DFT results

Q: What does HSE06 ΔSCF on r²SCAN geometries give for a silicon atom occupying an aluminum lattice site paired with an yttrium atom occupying an aluminum lattice site (SiAl–YAl) in sapphire (Al2O3) (charge +1, atom: Y with 9 O at 2.05 to 2.99 Å, part of the defect) (remark: such values missed their lab check, which had only other elements)?
A: The Y 3d core-level binding energy shift relative to substitutional Y on the Al site in charge state 0 is 0.52 eV.

Task: estimate the r²SCAN ΔSCF result for Hf on Y's site in cubic Y2O3 in Ia-3 (charge -1, on the Y site with 6 O at 2.25 to 2.33 Å, atom: Y with 6 O at 2.24 to 2.46 Å, 3.5 Å from the defect) (remark: such values missed their lab check, which had only other elements).
Answer: Y 3d BE shift referenced to the same crystallographic site in the pristine host -1.01 eV, Y 3d XPS chemical shift vs. the mean of all yttrium sites in the defect-free crystal -1.04 eV, initial-state Y 3d binding-energy shift with respect to the corresponding site in the pristine crystal -0.46 eV and ΔE_B(Y 3d) due to final-state effects (vs. the same site in the pristine host) -0.55 eV

Task: estimate the HSE06 ΔSCF on r²SCAN geometries result for a potassium atom occupying a tin lattice site paired with an yttrium atom occupying a tin lattice site (KSn–YSn) in alpha-SnO (charge 0, atom: Y with 4 O at 2.15 to 2.25 Å, part of the defect) (remark: such values missed their lab check, which had only other elements).
Answer: Y 3d core-level binding energy shift relative to substitutional Y on the Sn site in charge state +1 -0.42 eV

Q: What does HSE06 ΔSCF on r²SCAN geometries give for a fluorine atom occupying an oxygen lattice site paired with an yttrium atom occupying a zirconium lattice site (FO–YZr) in ordered Hf0.5Zr0.5O2 in Pc, #7 (polar orthorhombic phase, Hf and Zr in alternate (001) planes, charge 0, on the O site with 2 Zr at 2.04 to 2.16 Å and 1 Hf at 2.13 Å, atom: Y with 6 O at 2.19 to 2.34 Å and 1 F at 2.20 Å, part of the defect) (remark: such values missed their lab check, which had only other elements)?
A: The Y 3d core-level binding energy shift relative to substitutional Y on the Hf site in charge state -1 is 0.50 eV.

Task: estimate the PBEsol ΔSCF on r²SCAN geometries result for a hafnium atom occupying a zirconium lattice site paired with an yttrium atom occupying a zirconium lattice site (HfZr–YZr) in baddeleyite (ZrO2) (charge -1, atom: Y with 7 O at 2.17 to 2.35 Å, part of the defect) (remark: such values missed their lab check, which had only other elements).
Answer: Y 3d core-level binding energy shift relative to substitutional Y on the Zr site in charge state -1 0.02 eV